DFT results

Within DFT (r2SCAN), ZrTa2Zn (space group Pmma) is found to have a volume of 18.2 Å³ per atom.
Within hybrid DFT (HSE06), Na7VO6 (space group #33) is found to have a calculated band gap of 3.53 eV.
Sr2TeO5 (space group #82) was studied in DFT (r2SCAN), where its net magnetic moment equals 0.00 μB per atom.
Within diffusion Monte Carlo on cohesion (with LDA's fixed nodes, against r²SCAN), Al2Sb3F15 (space group #157) is found to have a correction by diffusion Monte Carlo to the cohesive energy of 0.02 eV per atom.
Y2Si5 (space group #123) was studied in DFT (r2SCAN), where its density equals 3.78 g/cm³, its energy above competing phases equals 322 meV/atom, its cohesive energy equals 4.74 eV/atom and its states at Fermi level equals 0.38 per eV per atom.
Th3IrO4H5 (space group P4/mbm) was studied in hybrid DFT (HSE06), where its calculated least direct gap equals 0.90 eV.
nickel(III) sulfide (Ni2S3) (space group #31) was studied in r²SCAN+rVV10, where its volume equals 14.9 Å³ per atom.
Within DFT (r2SCAN), the (0001) surface of AgTeO3 (space group R3) (remark: perhaps lowered by a distortion) is found to have a surface energy of 0.26 J/m².
Within DFT (r2SCAN), FeGaN2 (space group #122) is found to have a net magnetic moment of 0.00 μB per atom.
NaScTe2 (space group #166) was studied in r²SCAN+rVV10, where its volume equals 28.4 Å³ per atom.
Nb3SbS6 (space group #187) was studied in r²SCAN+rVV10, where its formation energy equals -1.12 eV per atom.
Within r²SCAN+rVV10, In2V2Te5 (space group #166) is found to have a largest atomic moment of 2.62 μB, a magnetisation of 0.00 T and a lead of parallel spins over the best other order of -53 meV per magnetic atom.